DFT results

the aqueous reaction HCl + Nb(O)(OH)2(NHNb(O)(OH)2) → Nb(O)(OH)2(NH2) + Nb(O)Cl(OH)2, undissociated molecules at 1 mol/L in pure water, no explicit solvent; DLPNO-CCSD(T)/CBS//B3LYP-D4 plus ωB97M-V/SMD solvation (remark: checked against only a few measurements); reaction free energy at 25 °C -98.7 kJ mol⁻¹
aqueous-phase reaction between H$_2$O$_2$ and Ge(OH)$_3$(SGeH$_3$) forming Ge(OH)$_3$(OOH) and SH(GeH$_3$), un-ionized molecules at 1 M in pure water, without explicit solvation; r2SCAN-D4/SMD//B3LYP-D4 (remark: checked against only a few measurements); reaction free energy at 25 °C 21.0 kJ mol⁻¹
aqueous-phase reaction between HCl and Si(OH)$_3$(OSiH$_3$) forming SiH$_3$(OH) and SiCl(OH)$_3$, un-ionized molecules at 1 M in pure water, without explicit solvation; ωB97M-V/SMD//B3LYP-D4 (remark: checked against only a few measurements); reaction free energy at 25 °C 14.4 kJ mol⁻¹; ΔE$_{elec}$ of reaction 15.2 kJ mol⁻¹
aqueous-phase reaction between H$_2$O and GeH(OH)$_2$(SiH$_3$) forming H$_2$ and Ge(OH)$_3$(SiH$_3$), un-ionized molecules at 1 M in pure water, without explicit solvation; ωB97M-V/SMD//B3LYP-D4 (remark: checked against only a few measurements); reaction free energy at 25 °C -24.1 kJ mol⁻¹; ΔE$_{elec}$ of reaction -11.9 kJ mol⁻¹
the aqueous reaction HF + H10N6OSi4 (SMILES O[Si]12N[SiH]3N[SiH](N[SiH](N3)N1)N2) → H11FN6OSi4 (SMILES N[SiH]1N[SiH]2N[SiH](N1)N[Si](O)(F)N2), undissociated molecules at 1 mol/L in pure water, no explicit solvent; ωB97M-V/SMD//B3LYP-D4 (remark: checked against only a few measurements; the continuum hydrates HF too weakly); reaction free energy at 25 °C -123.2 kJ mol⁻¹; ΔE$_{elec}$ of reaction -162.6 kJ mol⁻¹
aqueous-phase reaction between HF and Si(OH)$_3$(OSiH$_3$) forming SiH$_3$(OH) and SiF(OH)$_3$, un-ionized molecules at 1 M in pure water, without explicit solvation; ωB97M-V/C-PCM//B3LYP-D4 (remark: checked against only a few measurements); reaction free energy at 25 °C -26.4 kJ mol⁻¹
H$_2$O + Ga(OH)$_2$(NHGa(OH)$_2$(H$_2$O))(H$_2$O) = Ga(OH)$_2$(NH$_2$)(H$_2$O) + Ga(OH)$_3$(H$_2$O) (aqueous, left to right), un-ionized molecules at 1 M in pure water, without explicit solvation; ωB97M-V/C-PCM//B3LYP-D4 (remark: checked against only a few measurements); reaction free energy at 25 °C -5.0 kJ mol⁻¹
aqueous reaction Si(OH)3(CH=CH2) + H2O → CH2(=CH2) + Si(OH)4, un-ionized molecules at 1 M in pure water, without explicit solvation; ωB97M-V/C-PCM//B3LYP-D4 (remark: checked against only a few measurements); reaction free energy at 25 °C -109.3 kJ mol⁻¹
aqueous-phase reaction between H$_2$O and SiH(GeH$_3$)$_2$(SiH$_3$) forming SiH(OH)(GeH$_3$)$_2$ and SiH$_4$, un-ionized molecules at 1 M in pure water, without explicit solvation; ωB97M-V/SMD//B3LYP-D4 (remark: checked against only a few measurements); reaction free energy at 25 °C -63.8 kJ mol⁻¹; ΔE$_{elec}$ of reaction -46.5 kJ mol⁻¹
aqueous-phase reaction between H$_2$O and SiH(SiH$_3$)$_2$(OSiH$_3$) forming Si(OH)(SiH$_3$)$_2$(OSiH$_3$) and H$_2$, un-ionized molecules at 1 M in pure water, without explicit solvation; ωB97M-V/C-PCM//B3LYP-D4 (remark: checked against only a few measurements); reaction free energy at 25 °C -81.1 kJ mol⁻¹
aq. reaction yielding H$_2$O + SiF$_3$(OP(O)(OH)$_2$) from H$_3$PO$_4$ + SiF$_3$(OH), un-ionized molecules at 1 M in pure water, without explicit solvation; ωB97M-V/C-PCM//B3LYP-D4 (remark: checked against only a few measurements); reaction free energy at 25 °C 25.2 kJ mol⁻¹
aqueous-phase reaction between CH$_3$C(O)OOH and SiH$_2$(OH)(GeH$_3$) forming CH$_3$COOH and SiH$_2$(OH)(OGeH$_3$), un-ionized molecules at 1 M in pure water, without explicit solvation; ωB97M-V/SMD//B3LYP-D4 (remark: checked against only a few measurements); reaction free energy at 25 °C -464.9 kJ mol⁻¹; ΔE$_{elec}$ of reaction -471.9 kJ mol⁻¹
aqueous-phase reaction between HF and SiF$_3$(OSiF$_3$) forming SiF$_4$ and SiF$_3$(OH), un-ionized molecules at 1 M in pure water, without explicit solvation; ωB97M-V/SMD//B3LYP-D4 (remark: checked against only a few measurements; the continuum hydrates HF too weakly); reaction free energy at 25 °C -27.0 kJ mol⁻¹; ΔE$_{elec}$ of reaction -19.3 kJ mol⁻¹
aqueous-phase reaction between SiH$_2$F$_2$ and H$_2$O forming SiHF$_2$(OH) and H$_2$, un-ionized molecules at 1 M in pure water, without explicit solvation; ωB97M-V/SMD//B3LYP-D4 (remark: checked against only a few measurements); reaction free energy at 25 °C -96.4 kJ mol⁻¹; ΔE$_{elec}$ of reaction -83.2 kJ mol⁻¹
aqueous reaction Si(OH)2(OSiH3)(CH=CH2) + H3PO4 → Si(OH)2(CH=CH2)(OP(O)(OH)2) + SiH3(OH), un-ionized molecules at 1 M in pure water, without explicit solvation; DLPNO-CCSD(T)/CBS//B3LYP-D4 plus ωB97M-V/SMD solvation (remark: checked against only a few measurements); reaction free energy at 25 °C 10.6 kJ mol⁻¹
H$_3$PO$_4$ + Si(OH)$_3$(SiH$_3$) → Si(OH)$_3$(OP(O)(OH)$_2$) + SiH$_4$ in water, un-ionized molecules at 1 M in pure water, without explicit solvation; LC-ωPBE-D3(BJ)/SMD//B3LYP-D4 (remark: checked against only a few measurements); reaction free energy at 25 °C -110.3 kJ mol⁻¹